BaSrCa2O2S2 [P3m1] was studied in PBEsol (remark: without LO-TO splitting), where its top optical phonon equals 549 cm⁻¹.
InAl6P4Sb3 [Cm] was studied in HSE06, where its energy of formation equals -0.44 eV per atom.
Within r2SCAN, Cd4S2SeTe [R3m] (-0.75% uniaxial strain along [1-100]) is found to have a mean transverse strain of 0.261 %.
Ta2PdSb3 [P-4m2] was studied in PBEsol, where its density of states within about 0.2 eV of the Fermi level equals 0.651 states/eV per atom, its shear modulus (Hill average) equals 62.36 GPa, its Young's modulus (Hill average) equals 163.8 GPa, its elastic constant C11 equals 191.9 GPa, its elastic constant C12 equals 130.6 GPa and its elastic constant C13 equals 106.3 GPa.